Computed values

Calculations on tetragonal Ga5In3Cd4S16 (space group P-4, No. 81) with r2SCAN+rVV10 yield a net magnetic moment μ of 0.00 Bohr magnetons per atom. Calculations on tetragonal PdCs2H4 (space group P4_2/mnm, No. 136) with HSE06 yield a calculated electronic band gap of 4.22 eV. Calculations on rhombohedral Ba2ZnB2O6 (space group R-3m, No. 166) with NEVPT2 yield an E(³T_2) of Ni²⁺ of 0.91 eV, a ³T1(F) crystal-field transition energy of divalent nickel of 1.55 eV and a Ni²⁺ ³A_2 → ³T_1(P) transition energy of 3.19 eV. With r²SCAN, we obtain for CaMgS2 (space group R-3m) a calculated electronic band gap of 3.20 eV. With r²SCAN, we obtain for orthorhombic Ga2CoMg (011) (space group Pnma, No. 62) (spin-unpolarized) a work function of 3.80 eV. With r2SCAN, with faces that a learned potential relaxed and DFT didn't, we obtain for rhombohedral Lu2CaCF4 (space group R-3m, No. 166) a formation energy of a 5 nm nanoparticle from MLIP-relaxed slabs (no DFT relaxation) of -3.152 eV per atom. Calculations on 3-fold coordinated VO with neighboring Ta and La in HfO2 for Δμ(O) = −1 eV with HSE06 yield a thermal trap depth of the first electron of 2.09 eV, an optical depth of the first trapped electron of 3.42 eV, a U_eff of 0.280 eV and an E_bind of 1.17 eV. With LDA, we obtain for hexagonal Os3ErB2 (space group P6/mmm, No. 191) (compare: mixture) (remark: 4f levels left out) a LDA-calculated energy gap of 0.00 eV. Calculations on triclinic Cs7Li2P2O8 (space group P-1, No. 2) with PBE yield a formation enthalpy of -1.85 eV per atom. With r²SCAN, we obtain for tetragonal Lu2Ba3O5Se (space group P4/mmm, No. 123) a hydrogenic donor binding energy of 6.41 meV, an orbit radius of a donor electron in the hydrogenic model of 23.6 Å and a static relative permittivity εr screening a point charge of 47.6. With r2SCAN+rVV10, we obtain for LiSr2Cu3Se4 (space group P21/m) (anion: Se) a hydrolysis reaction energy ΔE for H2Se generation of 0.02 eV per H₂O. Calculations on orthorhombic CdTlAsS3 (space group Pmn2_1, No. 31) with r2SCAN+rVV10 yield a crystal density of 5.00 g/cm³, a decomposition energy ΔEd (compound minus competing phases) of 38 meV atom⁻¹ and an E_coh of 3.11 eV per atom.